Simulation summary

Compound & Symmetry & Case & Theory & Remark & Specific surface energy [J/m²] \\
\hline
Hg8Cd7PtO16 & C2/m & (20-1) surface & r²SCAN & perhaps lowered by a distortion & 0.5 \\
cubic Cu3Sc3Sb4 (310) surface & I-43d & - & r²SCAN & - & 0.8 \\
rhombohedral Sm2C3N6 (01-12) surface & R-3c & - & r2SCAN+rVV10 & - & 0.6 \\
scheelite-type cerium(IV) germanate (112) surface & - & - & r²SCAN & - & 1.0 \\
cubic Cu4HfMg (100) surface & F-43m & - & r²SCAN & - & 1.8 \\
hexagonal Co2SbSe (10-11) surface & P-6m2 & - & r2SCAN+rVV10 & - & 0.8 \\
Nb10C7 & C2/m & (131) surface & r²SCAN & - & 2.4 \\
cubic HgMg (110) surface & Pm-3m & - & r2SCAN+rVV10 & - & 0.8 \\
UTaC2 & R-3m & (10-14) surface & r²SCAN & - & 1.9 \\
trigonal CuAg18N6Se5O18 (10-11) surface & P3 & - & r²SCAN & - & 0.4 \\
trigonal Bi2PtPd (11-20) surface & P-3m1 & - & r²SCAN & - & 0.7 \\
trigonal Ba2LiNa6 (02-21) surface & P-3m1 & - & r2SCAN+rVV10 & - & 0.3 \\
ZrCoP & Pnma & (210) surface, no spin & r2SCAN+rVV10 & - & 2.2 \\
Fe2TiAl & Fm-3m & (210) surface & r²SCAN & - & 2.1 \\
Al3GeCN3 & Pm & (010) surface & r²SCAN & - & 2.6 \\
triclinic Pd13Si2 (212) surface & P-1 & - & r²SCAN & - & 1.5 \\